We ran PBE0-D3(BJ) on gaseous [Mg(acac)2]2 (acac: acetylacetonato) and found that its smallest Mg-O interatomic distance, central atom to ligand is 1.957 angstrom, its longest Mg–O distance from central atom to ligand is 2.179 angstrom, its central Mg atomic charge from intrinsic atomic orbitals is 1.63 e, its Bader partial charge on the Mg centre is 1.78 e and its M···M distance (M = central atom) is 2.874 angstrom.